First-principles data

According to DFT (PBEsol), the (001) surface of Sc3Au2Ga4 (C2/m) (7.3 Å film) has a work function of 4.16 eV. According to DFT (PBEsol), a (010) film of Ca3Pd (about 10 Å thick, with Sr for the outermost Ca) has a work function of 2.50 eV. At the DFT (PBEsol) level, the (111) surface of Sc3Sn (Pm-3m) (7.7 Å film) shows a work function of 3.74 eV. At the optB88-vdW level, the (11-20) surface of TaMo2C (P6_3/mmc) (7.5 Å slab) shows a work function of 3.98 eV. According to DFT (r2SCAN), the (11-20) surface of Cr4ZnC2P (P-6m2) (4.3 Å slab) (remark: doubtful) has a work function of 4.43 eV. According to r2SCAN+rVV10, the (101) surface of Al8Si (I4/mmm) (7.2 Å slab) has a work function of 4.30 eV. At the DFT (PBEsol) level, the (100) surface of Pd2CuIn (I4/mmm) (10.1 Å slab) (remark: doubtful) shows a work function of 4.57 eV. At the HISS level, the (110) surface of Mg3RhCu2 (P4/mmm) (8.9 Å slab) shows a work function of 3.99 eV. According to DFT (r2SCAN), the (010) surface of UCoGe (Pnma) (6.5 Å slab) (remark: doubtful) has a work function of 3.75 eV. According to DFT (PBEsol), the (001) surface of YZr5In6 (Immm) (6.7 Å slab) has a work function of 3.94 eV. At the hybrid DFT (HSE06) level, the (10-11) surface of NbCu2 (P6/mmm) (10.5 Å film) shows a work function of 4.25 eV. At the DFT-LDA level, the (100) surface of Pd5Au4Ag2 (P-1) (9.5 Å slab) shows a work function of 5.23 eV. According to MS-B86bl, a (11-20)-oriented film of MnFe2Co (thickness ≈ 7 Å, Re substituted for the outermost Mn) (remark: doubtful) has a work function of 4.09 eV. According to r2SCAN+SOC, the (101) surface of Cu2SiSe4 (I-42m) (18.9 Å slab) has a work function of 5.67 eV. At the r2SCAN+rVV10 level, a (100)-oriented film of NiAl2 (approximately 8 Å in thickness, {100}-oriented in the parent tetragonal frame, indium in place of the outermost aluminum) shows a work function of 4.48 eV. At the DFT (r2SCAN) level, the (100) surface of CoPt4Ni4 (I4/mmm) (7.9 Å slab) shows a work function of 4.62 eV. According to DFT (PBEsol), the (110) surface of Ni3Te2Se4 (C2/m) (14.4 Å film) has a work function of 5.14 eV. According to DFT (PBEsol), the (100) surface of BaZnBiSb (I4/mmm) (11.3 Å slab) has a work function of 3.78 eV. At the DFT (r2SCAN) level, a neutral La vacancy in a sheet of LaTe2S (32-atom cell) (remark: doubtful) shows a work function of 5.29 eV. According to BEEF-vdW, the (10-10) surface of LuIrSn (P-62m) (6.4 Å slab) has a work function of 3.86 eV. At the TM level, the (100) surface of Ta2InSe2S2 (Imm2) (8.5 Å slab) shows a work function of 4.07 eV. According to optB88-vdW, the (110) surface of Ir5Co4 (I4/mmm) (11.0 Å slab) (remark: not the ground state; doubtful) has a work function of 4.80 eV. According to DFT-LDA, the (110) surface of Ti3Ta2Ru4Co (P4mm) (4.3 Å film) has a work function of 4.18 eV. According to BEEF-vdW, the (11-20) surface of MnPtAl (P6_3/mmc) (8.6 Å slab) has a work function of 4.94 eV.